Calculated properties

MnRhSb [F4̄3m], (110) surface, d_slab = 10.6 Å | vdW-DF2 (remark: doubtful: it includes the strain energy of another functional's geometry) | γ_surf 0.93 J m⁻²
NpAs [Fm-3m], (001) surface, 14.3 Å film | optPBE-vdW (remark: doubtful: the cell isn't fully relaxed) | γ_surf 0.96 J m⁻²
Au₂S₄SnSr [I222], (100) surface, d_slab = 9.7 Å | vdW-DF2 (remark: doubtful: it includes the strain energy of another functional's geometry) | γ_surf 0.56 J m⁻²
Cs₂Se₄TlV [I4̄2m], (100) surface, d_slab = 4.2 Å | HISS (remark: doubtful: it includes the strain energy of another functional's geometry) | γ_surf 0.19 J m⁻²
Nb2VSi2 [P4/mbm], (100) surface, 13.0 Å film | PET-OMat-S (machine-learned potential) | γ_surf 2.47 J m⁻²
CoGa₄IrSc₂ [Amm2], (010) surface, d_slab = 8.1 Å | r²SCAN | γ_surf 1.72 J m⁻²
O₄TiV [C2/m], (001) surface, d_slab = 18.5 Å | AM05 (remark: doubtful: it includes the strain energy of another functional's geometry) | γ_surf 0.73 J m⁻²
CoGeMn [P6̄2m], (101̄0) surface, d_slab = 21.0 Å | HSE06 (remark: doubtful: it includes the strain energy of another functional's geometry) | γ_surf 1.57 J m⁻²